First-principles data

compound & space group & case & functional & remark & result \\
\hline
MoS$_2$ & - & struck Mo lattice atom, 2H polytype, bonded to 6 S, 150-atom cell at 0 K, at r2SCAN+rVV10's lattice, kicked along [0.69 0.31 -1 -0.51], 31° from pointing at a bonded neighbour, on a line that passes 1.2 Å from the S atom 2.1 Å ahead, one trajectory after a recoil of 22.6 eV & PBEsol on r2SCAN geometries & not checked against measurements & E$_{stored}$ (relaxed defect configuration) 8.41 eV \\
WS$_2$ & - & struck W lattice atom, 2H polytype, bonded to 6 S, 150-atom cell at 0 K, at r2SCAN+rVV10's lattice, kicked along [-1 0.52 0.48 0.11], 36° from pointing at a bonded neighbour, on a line that passes 0.9 Å from the W atom 3.0 Å ahead, one trajectory after a recoil of 35.7 eV & DFT (r2SCAN) & not checked against measurements; run without spin, though a magnetic state lies lower & E$_{stored}$ (relaxed defect configuration) 8.28 eV \\
MgO & Fm$\bar{3}$m, cubic & struck O lattice atom, bonded to 6 Mg, 184-atom cell at 0 K, kicked along [0.63 1 -0.58], 40° from pointing at a bonded neighbour, on a line that passes 0.9 Å from the Mg atom 3.5 Å ahead & r2SCAN molecular dynamics & not checked against measurements & E$_{stored}$ (relaxed defects, E$_{PKA}$ = 81 eV) 10.10 eV; E$_{stored}$ (relaxed defects, E$_{PKA}$ = 88.7 eV) 10.12 eV \\
GaSb & F$\bar{4}$3m, cubic & struck Ga lattice atom, bonded to 4 Sb, 144-atom cell at 0 K, kicked about 3° off [100], 53° from pointing at a bonded neighbour, on a line that passes 2.0 Å from the Sb atom 4.7 Å ahead, one trajectory after a recoil of 13.1 eV & RPBE on r2SCAN geometries & not checked against measurements & E$_{stored}$ (relaxed defect configuration) 1.25 eV \\
BN & - & struck B lattice atom, hexagonal BN structure, bonded to 3 N, 192-atom cell at 0 K, at r2SCAN+rVV10's lattice, kicked along [-0.46 -0.54 1 -0.4], 46° from pointing at a bonded neighbour, on a line that passes 1.0 Å from the N atom 1.0 Å ahead, one trajectory after a recoil of 24.8 eV & HSE06 on r2SCAN geometries & not checked against measurements & E$_{stored}$ (relaxed defect configuration) 13.16 eV \\
Si$_3$N$_4$ & - & struck N lattice atom, β-Si3N4 structure, on a threefold axis, bonded to 3 Si, 182-atom cell at 0 K, kicked about 3° off [10-10], 6° from pointing at a bonded neighbour, on a line that passes 0.2 Å from the Si atom 1.7 Å ahead, one trajectory after a recoil of 46.9 eV & HSE06 on r2SCAN geometries & not checked against measurements & E$_{stored}$ (relaxed defect configuration) 8.45 eV \\
AlSb & F$\bar{4}$3m, cubic & struck Sb lattice atom, bonded to 4 Al, 144-atom cell at 0 K, kicked about 3° off [111], 68° from pointing at a bonded neighbour, on a line that passes 2.3 Å from the Al atom 4.6 Å ahead, one trajectory after a recoil of 13.1 eV & HSE06 on r2SCAN geometries & not checked against measurements & E$_{stored}$ (relaxed defect configuration) 6.97 eV \\
InGaZnO$_4$ & - & struck O lattice atom, layered, Ga/Zn-ordered structure, axes b < a < c, bonded to 2 Ga and 2 Zn, 182-atom cell at 0 K, kicked along [0.08 1 0.03], 40° from pointing at a bonded neighbour, on a line that passes 0.6 Å from the O atom 3.2 Å ahead & r2SCAN molecular dynamics & not checked against measurements & E$_{stored}$ (relaxed defects, E$_{PKA}$ = 17.2 eV) 5.82 eV \\
Si$_2$N$_2$O & - & struck N lattice atom, sinoite structure, axes c < b < a, bonded to 3 Si, 200-atom cell at 0 K, kicked about 3° off [100], 59° from pointing at a bonded neighbour, on a line that passes 1.1 Å from the O atom 2.5 Å ahead, one trajectory after a recoil of 18.8 eV & PBEsol on r2SCAN geometries & not checked against measurements & E$_{stored}$ (relaxed defect configuration) 9.60 eV \\
HfO$_2$ & - & struck Hf lattice atom, monoclinic baddeleyite structure, axes a < b < c, β = 99°, bonded to 7 O, 192-atom cell at 0 K, kicked along [-1 -0.09 0.02], 47° from pointing at a bonded neighbour, on a line that passes 0.8 Å from the O atom 3.5 Å ahead, one trajectory after a recoil of 51.4 eV & DFT (r2SCAN) & not checked against measurements & E$_{stored}$ (relaxed defect configuration) 11.92 eV \\
Sb2Te3 & - & recoiling Te atom, tetradymite structure, bonded to 3 Sb, 140-atom cell at 0 K, at r2SCAN+rVV10's lattice, kicked along [-0.48 1 -0.52 -0.01], 46° from pointing at a bonded neighbour, on a line that passes 0.2 Å from the Te atom 4.3 Å ahead, one trajectory after a recoil of 14.3 eV & DFT (r2SCAN) & not checked against measurements & E$_{stored}$ (relaxed defect configuration) 3.42 eV \\
GaP & F-43m & recoiling P atom, bonded to 4 Ga, 144-atom cell at 0 K, kicked about 3° off [100], 52° from pointing at a bonded neighbour, on a line that passes 1.8 Å from the Ga atom 4.2 Å ahead, one trajectory after a recoil of 13.1 eV & RPBE on r2SCAN geometries & not checked against measurements & E$_{stored}$ (relaxed defect configuration) 7.14 eV \\
InGaAs2 & - & recoiling In atom, CuAu-ordered zinc blende structure, bonded to 4 As, 144-atom cell at 0 K, kicked about 3° off [111], 2° from pointing at a bonded neighbour, on a line that passes 0.1 Å from the As atom 2.6 Å ahead & r2SCAN molecular dynamics & not checked against measurements & E$_{stored}$ (relaxed defects, E$_{PKA}$ = 10.9 eV) 5.51 eV; E$_{stored}$ (relaxed defects, E$_{PKA}$ = 11.9 eV) 5.52 eV \\
SiC & P6$_3$mc, hexagonal & struck Si lattice atom, 4H polytype, on one of the polytype's inequivalent sites, bonded to 4 C, 192-atom cell at 0 K, kicked about 3° off [11-20], 37° from pointing at a bonded neighbour, on a line that passes 0.2 Å from the Si atom 3.1 Å ahead, one trajectory after a recoil of 56.3 eV & HSE06 on r2SCAN geometries & not checked against measurements & E$_{stored}$ (relaxed defect configuration) 11.81 eV \\
InP & F$\bar{4}$3m, cubic & struck In lattice atom, bonded to 4 P, 144-atom cell at 0 K, kicked along [0.34 0.92 -1], 49° from pointing at a bonded neighbour, on a line that passes 1.0 Å from the In atom 4.0 Å ahead, one trajectory after a recoil of 14.3 eV & PBEsol on r2SCAN geometries & not checked against measurements & E$_{stored}$ (relaxed defect configuration) 4.84 eV \\